Ga4Sb3As [I-42m], (101) surface plane, terminated by a half layer of As over Ga / r2SCAN+rVV10 / surface energy: 0.92 J/m2
AgHg2GaS4 (silver mercury gallium sulfide) [I-42m], (110) surface plane, terminated by a half layer of Hg over S / DFT-r2SCAN / surface energy: 0.34 J/m2
Y3SbO7 [Cmcm], (011) surface plane, terminated by O over 2 O / DFT-r2SCAN / surface energy: 1.08 J/m2
pseudowollastonite-type SrGeO3 [C2/c], (11-1) surface plane, terminated by O over GeO, O and 2 Sr / DFT-r2SCAN / surface energy: 0.75 J/m2